Task: estimate the ωB97X-D3(BJ) result for the vapor-phase protonolysis (C5H5)Ru(CO)2Et + PH3 → Ru(C2H5)(PH2)(CO)2 + CpH.
Answer: Ru–C interatomic distance for the bond that reacts in the first reactant 2.25 Å, Ru-C Mayer BO (reacting bond, reactant 1) 1.82, q_Hirshfeld(Ru) in the first reactant 0.33 e, separation between the H and P atoms of the second reactant's reacting bond 1.42 Å and Mayer bond order in reactant 2 of the H–P bond involved in the reaction 0.98